Simulation summary

* Ge₃LaMn in P6₃/mmc: DFT (PBE) maximum atom-resolved spin moment 2.310 μ_B
* nickel monoxide in R-3m: RPBE maximum atom-resolved spin moment 1.416 μ_B; vs expt.: ordered moment = 1.8 μB (NaCl type, rhombohedrally distorted, for Ni)
* HfS₄V in Pc: DFT (PBEsol) maximum atom-resolved spin moment 1.085 μ_B
* EuPt2In6Al in I4/mmm: PBE+U maximum atom-resolved spin moment 6.710 μ_B
* KMnNaO₂ in Cccm: DFT (r2SCAN) maximum atom-resolved spin moment 4.300 μ_B
* Cr₃Li₄NiO₈ in C2/m: DFT (r2SCAN) maximum atom-resolved spin moment 2.810 μ_B
* BCo₄Mo₆Ni₂ in Fd-3m: DFT (PBE) maximum atom-resolved spin moment 0.000 μ_B
* BiMnSbTe₄, isolated sheet, biaxially strained in plane by +3.6%: PBE+U maximum atom-resolved spin moment 4.610 μ_B
* Al₂EuSi₂ in P-3m1, uniaxial strain ∥ [0001]: +1%: DFT (r2SCAN) maximum atom-resolved spin moment 6.468 μ_B
* HfO₈Ti₂V in Cmmm, uniaxial strain ∥ [100]: +0.8%: DFT (PBEsol) maximum atom-resolved spin moment 0.862 μ_B, strain energy Es 0.744 meV per atom, uniaxial stress (tension positive) 3.109 GPa
* Fe5Zn3Cr4O16 in C222: PBE+U maximum atom-resolved spin moment 4.300 μ_B
* K2NiF4-type dipotassium manganese tetrafluoride, under biaxial strain of -1% in the (001) plane: DFT (PBEsol) maximum atom-resolved spin moment 4.043 μ_B, strain energy Es 0.846 meV per atom, mean in-plane normal stress in the tension-positive convention -0.865 GPa; vs expt.: unstrained K2MnF4 (K2NiF4 type, I4/mmm): ordered moment = 4.54 μB (single crystal, for Mn, 4.2 K, neutron scattering)
* CuFeC2O6 in R-3: r2SCAN+rVV10 maximum atom-resolved spin moment 3.777 μ_B
* CoS2O5 in C2/c: PBE+U maximum atom-resolved spin moment 2.760 μ_B
* FeInO₃ in R32: hybrid DFT (HSE06) (remark: not the ground state) maximum atom-resolved spin moment 4.054 μ_B
* CsO₇TiV₂ in P2/c: DFT (r2SCAN) maximum atom-resolved spin moment 0.530 μ_B